compound; space group; functional; computed bandgap energy [eV]
HgAs2; P63/mmc; HSE03; 0.0